DFT results

Calculations on SiMe3F adsorbed on bare Ru(0001) (coverage 0.99 per nm², intact) with rev-vdW-DF2 (remark: at best metastable, as a reacted form is lower in r2SCAN+rVV10) yield a shortest F(adsorbate)-Ru(surface) bond length of 2.43 angstrom.